DFT results

## AlN (F-43m)
PET-OMat-S+D3(BJ) (machine-learned potential) results
κl,avg (300 K): 320.8 W/m-K
directionally averaged lattice thermal conductivity at room temperature without isotope scattering: 321.4 W/m-K
measured: AlN (P63mc): thermal conductivity = 180 W/(m K) (substrate ceramic)

## zinc-blende aluminium phosphide, at 3 GPa
PET-MAD-S 1.6 (machine-learned potential) results
κl,avg (300 K): 127.2 W/m-K
directionally averaged lattice thermal conductivity at room temperature without isotope scattering: 127.2 W/m-K
measured: AlP (zincblende, F-43m) at ambient pressure: thermal conductivity = 0.9 W/(cm K)